Simulation summary

LDA on r2SCAN+rVV10 geometries run on zero-bias junction of FE Hf0.5Zr0.5O2(001) (Pca2_1) with Ta-terminated TaN(111) on both sides, cation-ordered alloy, 8 cation planes thick, rocksalt TaN coherently strained to the film, sharp interfaces, no domain walls, P with respect to cubic fluorite, fluorine excess of 1/2 per outermost cation at the upper interface, P toward that interface (remark: not checked against measurements; an electrode reconstructed; an electrode reconstructed in the reference capacitor; includes any change in the interface's reconstruction) finished: energy change from the stoichiometric interface (relative to F2 at 0 K, uncorrected) = -4.39 eV per F added